Computed values

At the r²SCAN level, Sc3ZnGa3Ge2 (space group P-62m) shows a cell volume per atom of 17.6 Å³/atom.